Calculated properties

BaSr2Nb3O9 in #164 by DFT (LDA) (remark: doubtful: it includes the strain energy of another functional's geometry) -> mixing energy relative to SrNbO3 and BaNbO3 in the Pm-3m structure 1.756 meV per atom